Calculated properties

Within HSE06 on r2SCAN+rVV10 geometries, 2H-stacked WSe2 (P63/mmc) in which ruthenium substitutes for 4.17% of the tungsten atoms (impurity density 6.7×10²⁰ cm⁻³) (bulk layered crystal, periodic array of neutral dopants, at the undoped r2SCAN+rVV10 lattice, site symmetry mm2, no spin-orbit coupling) (remark: not checked against measurements; another form is close in energy, and other methods may prefer it) is found to have a ΔE of the lowest split CBM level (doped minus undoped) of -0.252 eV, a spectral weight carried by the lowest level arising from the conduction-band-edge splitting of 15 %, an E(2nd-lowest split CBM level, doped) − E_CBM(undoped) of -0.100 eV, a fraction of conduction-band-edge spectral weight in the second lowest of the split levels of 20 %, a doping-induced shift of the third-lowest CBM sublevel of -0.005 eV and a third-lowest split CB-edge level spectral weight of 36 %.
The reaction N-H* + YCp3 → N-Y(C5H5)2* + CpH (first ligand exchange) on β-Si3N4(0001) (NH2: 6.0/nm², NH: 6.0/nm²) (1.50 nm² cell) was studied in r2SCAN+rVV10, where its theoretical thin-slab band gap including surface states before the reaction equals 3.70 eV and its theoretical thin-slab band gap including surface states at the transition state equals 2.52 eV.
Within RPBE//rev-vdW-DF2, the F-transfer step from adsorbed SiFCH3 to the Pt(111) surface, SiFCH3* → SiCH3* + F* (remark: not checked against measurements) is found to have a reaction energy with each species adsorbed separately of 1.55 eV.
Within r2SCAN with half a core hole, an O atom (of a hydroxyl; neighbours Ga at 1.86 Å (which has 4 O), Zn at 2.00 Å (4 O); H at 0.975 Å; 0.97 Å from the defect) at interstitial H (charge +1; as a hydroxyl; nearest metals Ga at 2.4 Å, Zn at 2.4 Å, Ga at 2.9 Å, Zn at 3.0 Å and In at 3.3 Å) in amorphous In-Ga-Zn oxide (In:Ga:Zn = 2:1:2) (1 eV broadening, energy scale calibrated to ZnO's measured peak) (remark: not checked against measurements; a learned potential made the glass) is found to have an absolute height of the 1st of 4 peaks in the oxygen K-edge absorption spectrum of 1.32 Mb, an oxygen K-edge photoabsorption cross section at peak 2 of 4 of 1.33 Mb, a σ_abs at the 3rd of 4 O K-edge peaks of 0.81 Mb and a maximum cross-section of the 4th of 4 peaks in the O K-edge absorption spectrum of 0.59 Mb.
Within r2SCAN+rVV10, the ligand transfer O* + SO2Cl2 → O-SO2Cl* + Cl*, which hands Cl to a top W atom (originally bonded to 5 O) on m-WO3(001), clean surface (1.08 nm² cell) (remark: not checked against measurements) is found to have an initial-state adsorption energy E_ads (negative values indicate binding) of -0.82 eV and a ΔE from the separated reactants to the product of -1.22 eV.
Within r2SCAN+rVV10, the etch step *Ga + *AsH2 + HBr(g) → *Ga-Br + AsH3(g) (HBr turning AsH2 into AsH3; once the site has reacted with 2 HBr) on adsorbate-free GaAs(110) (1.35 nm² cell) (remark: its k-points omit Γ, so the gap may be too wide) is found to have a slab HOMO energy vs. vacuum before the reaction step of -5.82 eV, a lowest unoccupied level of the slab relative to the vacuum level before reaction of -4.11 eV and a slab HOMO energy vs. vacuum after reaction, with any gas-phase product removed of -6.06 eV.
A nickel atom occupying a hafnium lattice site (Ni_Hf) in HfO4Si (space group I4_1/amd) (charge -2, spin 1, about C2v symmetry, nucleus: Ni with 6 O at 2.07 to 2.20 Å, part of the defect and with the most spin) was studied in HSE06, where its spin density integrated over the atom's Voronoi cell equals 1.809 electrons, its l = 0 projected spin population in the atom's PAW sphere equals 0.005 electrons, its site-projected net spin of p character (PAW sphere) equals 0.002 electrons and its d-orbital spin population in the atom's PAW sphere equals 1.778 electrons.
Within rev-vdW-DF2, the band of the Hf-Cl stretch of Cl bonded to Hf (one mode per cell) at the reacting site after the step O-H* + HfCl4 → O-HfCl3* + HCl on hydroxylated wurtzite ZnO(0001) (5.6 bridging OH/nm²) (1.1 nm² cell) (remark: such values missed their lab check in r2SCAN+rVV10; the slab has an unscreened polarization field; the product may have lower forms) is found to have a harmonic vibrational frequency of 364 cm⁻¹.
Within r2SCAN on r2SCAN+rVV10 geometries, a surface Mg atom (bonded to 5 O, and to I of the adsorbate; level with the adsorbate-free surface's top heavy atom; one of 2 alike) beside intact adsorbed SiH2I2 on bare MgO (100) substrate (coverage 0.71 per nm²) is found to have a Bader atomic charge q(Mg) in the electronic ground state of 1.67 e and a Bader charge on core-ionised Mg, counting the hole's positive charge of 2.23 e.
Within r2SCAN with a full core hole, the O atom (of those within 4 Å) whose 1s level changes most at an O vacancy (charge +2) in gallium zinc oxide (amorphous, 2 Ga per 1 Zn) (remark: such values missed their lab check; a learned potential made the glass; some sites include a lasting rearrangement of the glass) is found to have a mean O K-edge absorption onset over 34 sites (cross-section threshold 0.25 Mb, 1 eV broadening, calibrated to the measured ZnO peak) of 532.58 eV, an O K-edge onset (σ = 0.25 Mb, 1 eV broadening, calibrated to expt. ZnO peak, min. of 34 sites) of 531.51 eV, an O K-edge onset (σ = 0.25 Mb, 1 eV broadening, calibrated to expt. ZnO peak, max. of 34 sites) of 533.19 eV, an O K-edge NEXAFS onset scatter (1σ, N = 34 sites) of 0.37 eV, a photon energy at which the O K-edge cross-section first reaches 0.25 Mb, averaged over the 14 sites bonded to 2 Ga and 1 Zn (1 eV broadening, calibrated to the measured ZnO peak) of 532.56 eV and a photon energy at which the O K-edge cross-section first reaches 0.25 Mb, averaged over the 3 sites bonded to 2 Ga and 2 Zn (1 eV broadening, calibrated to the measured ZnO peak) of 532.93 eV.
the aqueous cleavage of the Si-O bond of SiF3-OSn(OH)3 (a cluster model of a silicate of Sn) by HF2⁻ (3 further explicit waters, etchant at 1 mol/L, associative path) was studied in ωB97M-V/SMD//B3LYP-D4 (remark: this method missed its lab check; the change with temperature is unreliable; another path, with a much lower barrier, may be taken instead; the metal has fewer neighbors than in many solids, so may react far more easily than its film; the metal may hold too few waters; forms with a further bridge, which can be much lower, were left out), where its ΔG‡ at 80 °C (maximum rise in G from the reactants or any prior minimum) equals 28.3 kJ/mol and its log10(k_Eyring/s⁻¹) per bond at 80 °C with 1 mol/L etchant equals 8.7.
Within rev-vdW-DF2//r2SCAN+rVV10, the reaction H2Se(g) → SeH* + H* (dissociative adsorption; SeH goes to the Ga atom and H to the Sb atom) at two bonded surface atoms (bare Ga and bare Sb) on clean GaSb(110) surface (1.58 nm² cell) (remark: not checked against measurements) is found to have a binding energy before reaction (negative if bound) of -0.71 eV and a ΔE_rxn from the separated reactants to the product of -0.79 eV.